Computed values

compound, space group, system, functional, electronic density of states near the Fermi level (within about 0.2 eV) [states/eV per atom]
TaRu, Cmmm, "(010) facet, 10.1 Å film", DFT-HSE06, 0.492